Formula	System	Theory	C-H bond length in the transition state (breaking bond) [angstrom]	Magnitude of the imaginary frequency at the transition state in the rigid-slab approximation [1/cm]	net atomic Bader charges summed over the adsorbate in the transition state [e]	ZPVE correction to the forward barrier height [eV]
reaction Ru(acac)3* → Ru(CH3C(O)CHC(CH2)O)(acac)2* + H* on Ru(0001) precovered with 5.0 O per nm²	1.59 nm² cell, acac: acetylacetonate	rev-vdW-DF2	1.47	814	-0.81	-0.09